Calculated properties

r²SCAN predicts that H2I4KRb (I422) has an E_f of -1.0 eV per atom.